Simulation summary

Na2MgC2O6 (R-3); PBEsol; calculated bandgap energy: 4.4 eV